DFT results

Calculations on a defect pair of a Si vacancy and Ti on the Si site (VSi–TiSi) in 4H-SiC (4H polytype, charge -2, spin 1, on the hexagonal site of Si and the quasi-cubic site of Si, about Cs symmetry, nucleus: Si with 4 C at 1.83 to 1.91 Å, 1.83 Å from the atom with the most spin, mean of 2 alike, the 2nd highest in isotropic coupling's size of 3 such) with DD-PBE0 on HSE06 geometries (remark: the isotropic part lacks core polarization) yield an isotropic HFCC of ²⁹Si of 11.6 MHz and a b(²⁹Si) (A∥ = a + 2b) of -0.43 MHz.

Calculations on P on N's site in beta-Si3N4 (P63/m) (charge -1, spin 1/2, on the N site with 3 Si at a mean 1.74 Å, about C1 symmetry, nucleus: Si with 4 N at 1.73 to 1.75 Å, 3.16 Å from the atom with the most spin) with DD-PBE0 on HSE06 geometries (remark: this charge is never the stable one; the isotropic part lacks core polarization) yield an isotropic HFCC of ²⁹Si of -82.0 MHz and a b(²⁹Si) (A∥ = a + 2b) of -3.70 MHz.

With DD-PBE0 on HSE06 geometries, we obtain for a defect pair of substitutional Pt and substitutional As (PtSi–AsSi) in diamond cubic Si (Fd3̄m, #227) (charge 0, spin 1/2, about Cs symmetry, nucleus: Si with 3 Si at 2.34 to 2.36 Å and 1 As at 2.38 Å, 3.88 Å from the atom with the most spin, mean of 2 alike) (remark: the isotropic part lacks core polarization) an isotropic HFCC of ²⁹Si of -12.4 MHz and a b(²⁹Si) (A∥ = a + 2b) of -1.97 MHz.

Calculations on a defect pair of an interstitial F atom and a Ge vacancy (Fᵢ–V_Ge) in zinc-blende Si₀.₅Ge₀.₅ (F4̄3m, #216) (an ordered alloy, charge -1, spin 1, about Cs symmetry, nucleus: Si with 4 Ge at 2.40 Å, 6.09 Å from the atom with the most spin, mean of 2 alike) with r2SCAN on HSE06 geometries (remark: the isotropic part lacks core polarization) yield an isotropic HFCC of ²⁹Si of -7.76 MHz and a b(²⁹Si) (A∥ = a + 2b) of -0.84 MHz.

Calculations on a vacancy of Hf in HfSiO4 (I41/amd) (charge -3, spin 1/2, about Cs symmetry, nucleus: Si with 4 O at 1.60 to 1.69 Å, 1.69 Å from the atom with the most spin) with PBEsol on HSE06 geometries (remark: this charge is never the stable one; the isotropic part lacks core polarization) yield an isotropic HFCC of ²⁹Si of 26.0 MHz and a b(²⁹Si) (A∥ = a + 2b) of -0.62 MHz.

With DD-PBE0 on HSE06 geometries, we obtain for C on Si's site next to interstitial Cu in α-quartz SiO2 (P3221) (charge 0, spin 1/2, about C2 symmetry, nucleus: Si with 4 O at 1.58 to 1.63 Å, 3.09 Å from the atom with the most spin, mean of 2 alike) (remark: the isotropic part lacks core polarization) an isotropic HFCC of ²⁹Si of -0.01 MHz and a b(²⁹Si) (A∥ = a + 2b) of -0.75 MHz.